Relaxed structures from a DFT study of Fe on Si's site in Si2N2O (Cmc21)

They can include metastable forms and reference structures, such as a clean host or a free molecule. Learned potentials proposed many of the starting structures, and made any amorphous part.

A periodic cell (FeN64O32Si63, charge +1, net moment 3 μB), relaxed in HSE06:
160
Lattice="4.4423 8.2515 -9.7118 -4.4423 -8.2515 -9.7118 -13.327 -2.7505 0" pbc="T T T"
N -1.941 -0.688 -18.666
Si -11.752 -3.579 -17.002
Si -10.45 -0.826 -17.002
Si -7.304 -0.827 -16.989
Si -1.566 -0.834 -16.994
O -13.321 -3.897 -16.752
O -8.874 -1.146 -16.78
N -11.37 -2.07 -16.246
N -6.383 -2.065 -16.24
N -2.492 -2.076 -16.242
N -6.931 0.683 -16.236
N -1.943 0.675 -16.236
Si -10.454 -4.678 -14.58
Si -7.316 -4.67 -14.563
Si -11.751 -1.915 -14.58
Si -6.013 -1.922 -14.564
Si -2.872 -1.925 -14.572
Si -10.451 0.832 -14.571
Si -7.312 0.829 -14.557
Si -1.57 0.826 -14.565
O -8.89 -4.355 -14.316
O -4.442 -1.604 -14.328
O 0.005 1.14 -14.323
O -8.881 1.152 -14.324
N -10.826 -6.195 -13.83
N -11.385 -3.435 -13.821
N -6.399 -3.425 -13.807
N -2.497 -3.432 -13.814
N -10.825 -0.681 -13.819
N -6.935 -0.678 -13.811
N -1.955 -0.68 -13.812
N -6.384 2.072 -13.814
N -2.491 2.073 -13.813
Si -10.458 -6.381 -12.174
Si -11.81 -3.551 -12.171
Si -10.444 -0.825 -12.151
Si -7.308 -6.321 -12.127
Si -6.016 -3.573 -12.137
Si -2.878 -3.58 -12.144
Si -7.307 -0.83 -12.137
Si -1.603 -0.825 -12.139
Si -6.015 1.923 -12.138
Si -2.875 1.928 -12.142
Si -1.566 4.668 -12.144
Si 1.576 4.671 -12.142
O -8.892 -6.625 -11.88
O -13.354 -3.893 -11.887
O -4.448 -3.909 -11.903
O -8.88 -1.161 -11.9
O -4.444 1.608 -11.903
O 0.004 4.353 -11.897
N -15.281 -7.572 -11.387
N -11.397 -7.586 -11.404
N -10.892 -4.845 -11.431
N -6.946 -4.81 -11.366
N -11.377 -2.075 -11.397
N -6.378 -2.066 -11.38
N -2.502 -2.076 -11.382
N -10.83 0.673 -11.387
N -6.939 0.68 -11.386
N -1.962 0.681 -11.381
N -6.393 3.43 -11.387
N -2.492 3.432 -11.384
N 1.952 6.177 -11.385
Si -11.811 -7.458 -9.754
Si -16.19 -10.18 -9.716
Si -14.928 -7.42 -9.715
Si -5.999 -7.438 -9.713
Fe -10.388 -4.66 -9.725
Si -7.221 -4.662 -9.675
Si -11.77 -1.892 -9.739
Si -5.981 -1.905 -9.713
Si -2.864 -1.912 -9.709
Si -10.45 0.827 -9.716
Si -7.31 0.824 -9.713
Si -1.584 0.833 -9.712
Si -6.014 3.575 -9.716
Si -2.873 3.583 -9.714
Si -1.556 6.324 -9.722
Si 1.581 6.323 -9.713
O -13.345 -7.082 -9.477
O -4.432 -7.111 -9.477
O -4.422 -1.539 -9.476
O -8.882 1.141 -9.469
O -0.006 1.161 -9.486
O -4.443 3.9 -9.477
O 0.007 6.652 -9.474
O -8.758 -4.261 -9.261
N -15.273 -8.93 -8.961
N -11.357 -8.91 -8.959
N -10.814 -6.231 -8.976
N -6.902 -6.186 -8.951
N -11.438 -3.426 -8.953
N -6.275 -3.429 -8.957
N -2.51 -3.425 -8.952
N -10.826 -0.691 -8.963
N -6.936 -0.687 -8.961
N -1.928 -0.678 -8.954
N -6.387 2.067 -8.961
N -2.492 2.079 -8.952
N -6.931 4.82 -8.958
N -1.958 4.834 -8.955
N 1.948 4.813 -8.96
Si -7.285 -6.327 -7.285
Si -11.767 -3.586 -7.25
Si -5.979 -3.574 -7.27
Si -2.86 -3.575 -7.274
Si -10.452 -0.83 -7.286
Si -7.31 -0.835 -7.291
Si -1.577 -0.821 -7.277
Si -6.013 1.919 -7.291
Si -2.872 1.928 -7.281
Si -1.573 4.675 -7.283
Si 1.571 4.67 -7.287
Si -10.434 -6.334 -7.244
O -8.868 -6.655 -7.077
O -0.002 4.352 -7.051
O -13.331 -3.909 -7.029
O -4.42 -3.905 -6.988
O -8.883 -1.154 -7.046
O -4.442 1.602 -7.041
N -15.253 -7.569 -6.533
N -10.826 -4.825 -6.531
N -6.921 -4.819 -6.532
N -11.377 -2.075 -6.53
N -6.382 -2.07 -6.53
N -2.491 -2.065 -6.525
N -10.836 0.673 -6.532
N -6.94 0.676 -6.539
N -1.946 0.687 -6.524
N -6.389 3.428 -6.533
N -2.499 3.437 -6.523
Si -7.303 -4.672 -4.861
Si -11.759 -1.919 -4.853
Si -6.008 -1.924 -4.861
Si -2.87 -1.92 -4.853
Si -10.461 0.828 -4.86
Si -7.325 0.818 -4.875
Si -1.575 0.833 -4.85
Si -10.45 -4.67 -4.846
O -8.878 -4.351 -4.63
O -4.441 -1.597 -4.61
O -8.888 1.15 -4.619
O -0.002 1.152 -4.617
N -11.381 -3.43 -4.105
N -6.387 -3.429 -4.101
N -2.492 -3.431 -4.102
N -10.832 -0.68 -4.103
N -6.943 -0.685 -4.112
N -1.95 -0.676 -4.099
N -2.498 2.076 -4.088
Si -7.325 -0.854 -2.45
Si -11.758 -3.58 -2.43
Si -10.464 -0.829 -2.431
Si -1.573 -0.828 -2.43
O -13.329 -3.894 -2.19
O -8.891 -1.153 -2.185
N -11.378 -2.073 -1.676
N -6.389 -2.071 -1.677
N -1.954 0.678 -1.668

A periodic cell (FeN64O32Si63, net moment 4 μB), relaxed in HSE06:
160
Lattice="4.4423 8.2515 -9.7118 -4.4423 -8.2515 -9.7118 -13.327 -2.7505 0" pbc="T T T"
N -1.947 -0.682 -18.668
Si -11.755 -3.575 -17
Si -10.448 -0.824 -16.997
Si -7.308 -0.833 -17
Si -1.571 -0.829 -16.996
O -13.326 -3.898 -16.76
O -8.879 -1.149 -16.749
N -6.921 0.678 -16.25
N -11.379 -2.065 -16.246
N -6.387 -2.074 -16.242
N -2.495 -2.07 -16.241
N -1.939 0.678 -16.238
Si -10.463 -4.679 -14.575
Si -7.32 -4.669 -14.564
Si -11.754 -1.915 -14.575
Si -6.017 -1.924 -14.569
Si -2.873 -1.924 -14.571
Si -10.447 0.831 -14.57
Si -7.305 0.83 -14.578
Si -1.572 0.828 -14.568
O -8.894 -4.352 -14.324
O -4.445 -1.61 -14.329
O -8.876 1.148 -14.331
O 0.001 1.146 -14.324
N -10.819 -6.206 -13.845
N -11.39 -3.432 -13.822
N -6.403 -3.425 -13.805
N -2.494 -3.428 -13.811
N -10.828 -0.677 -13.817
N -6.932 -0.676 -13.816
N -1.958 -0.677 -13.814
N -6.391 2.079 -13.824
N -2.496 2.073 -13.818
Si -10.463 -6.373 -12.175
Si -11.798 -3.552 -12.157
Si -6.025 1.929 -12.151
Si -7.314 -6.317 -12.125
Si -6.018 -3.574 -12.134
Si -2.874 -3.581 -12.14
Si -10.453 -0.826 -12.144
Si -7.308 -0.827 -12.143
Si -1.6 -0.823 -12.141
Si -2.882 1.926 -12.149
Si -1.566 4.662 -12.148
Si 1.578 4.676 -12.145
O -8.891 -6.637 -11.898
O -13.354 -3.879 -11.895
O -4.447 -3.907 -11.905
O -8.881 -1.156 -11.906
O -4.454 1.616 -11.912
O 0.007 4.349 -11.91
N -10.888 -4.851 -11.466
N -15.275 -7.571 -11.382
N -11.383 -7.597 -11.404
N -6.95 -4.808 -11.36
N -11.389 -2.062 -11.392
N -6.373 -2.061 -11.383
N -2.496 -2.076 -11.382
N -10.822 0.686 -11.389
N -6.94 0.683 -11.391
N -1.984 0.676 -11.385
N -6.401 3.431 -11.387
N -2.492 3.425 -11.387
N 1.947 6.185 -11.387
Si -16.185 -10.174 -9.714
Si -11.758 -7.459 -9.733
Si -14.896 -7.418 -9.712
Si -6 -7.432 -9.711
Fe -10.374 -4.652 -9.738
Si -7.235 -4.66 -9.664
Si -11.795 -1.88 -9.717
Si -5.97 -1.906 -9.716
Si -2.847 -1.908 -9.707
Si -10.451 0.838 -9.715
Si -7.308 0.826 -9.717
Si -1.587 0.847 -9.719
Si -6.016 3.578 -9.718
Si -2.877 3.576 -9.716
Si -1.573 6.311 -9.72
Si 1.57 6.331 -9.715
O -13.319 -7.099 -9.485
O -4.429 -7.112 -9.476
O -4.408 -1.538 -9.478
O -8.878 1.15 -9.472
O -0.033 1.257 -9.53
O -4.446 3.913 -9.488
O -0.004 6.648 -9.478
O -8.738 -4.25 -9.212
N -11.402 -8.965 -8.97
N -15.266 -8.928 -8.957
N -10.776 -6.278 -8.974
N -6.258 -3.43 -8.963
N -2.488 -3.422 -8.953
N -10.84 -0.66 -8.959
N -6.927 -0.685 -8.966
N -1.907 -0.671 -8.955
N -6.384 2.07 -8.962
N -2.529 2.067 -8.954
N -6.931 4.822 -8.957
N -1.942 4.807 -8.959
N 1.951 4.828 -8.959
N -6.897 -6.187 -8.946
N -11.479 -3.355 -8.942
Si -10.431 -6.327 -7.288
Si -7.292 -6.322 -7.281
Si -11.767 -3.554 -7.283
Si -5.971 -3.573 -7.276
Si -2.848 -3.569 -7.277
Si -10.458 -0.825 -7.29
Si -7.313 -0.836 -7.298
Si -1.562 -0.813 -7.274
Si -6.021 1.922 -7.288
Si -2.883 1.927 -7.279
Si -1.57 4.668 -7.285
Si 1.574 4.673 -7.287
O -8.884 -1.15 -7.059
O -8.862 -6.635 -7.024
O -13.33 -3.885 -6.984
O -4.41 -3.896 -6.994
O -4.452 1.605 -7.028
O 0.002 4.35 -7.046
N -15.253 -7.566 -6.532
N -10.836 -4.816 -6.55
N -6.904 -4.817 -6.532
N -11.374 -2.057 -6.513
N -6.381 -2.069 -6.535
N -2.488 -2.058 -6.529
N -10.828 0.685 -6.53
N -6.947 0.675 -6.545
N -1.954 0.693 -6.522
N -6.396 3.431 -6.533
N -2.5 3.434 -6.524
Si -10.457 -4.666 -4.875
Si -7.309 -4.671 -4.868
Si -11.757 -1.915 -4.851
Si -6.01 -1.928 -4.863
Si -2.868 -1.917 -4.858
Si -10.459 0.83 -4.857
Si -7.321 0.814 -4.876
Si -1.576 0.838 -4.85
O -8.882 -4.35 -4.641
O -4.441 -1.604 -4.615
O -8.886 1.146 -4.616
O -0.003 1.153 -4.607
N -11.376 -3.427 -4.104
N -6.388 -3.433 -4.105
N -2.484 -3.425 -4.104
N -10.838 -0.672 -4.095
N -6.944 -0.691 -4.114
N -1.956 -0.67 -4.098
N -2.496 2.082 -4.086
Si -11.757 -3.576 -2.434
Si -7.32 -0.853 -2.446
Si -10.46 -0.826 -2.428
Si -1.576 -0.821 -2.43
O -13.331 -3.888 -2.194
O -8.889 -1.159 -2.194
N -11.376 -2.071 -1.674
N -6.39 -2.083 -1.681
N -1.951 0.685 -1.668
